Simulation summary

[MACE-MPA-0 (machine-learned potential)] cubic SrHfO₃ [#221]: energy difference ΔE with respect to the P4/mbm phase = 21.72 meV per atom
[TPSS] tetragonal Sr₂MgWO₆ [#87] (remark: doubtful: it includes the strain energy of another functional's geometry): energy difference ΔE with respect to the P4/mbm phase = -180.9 meV per atom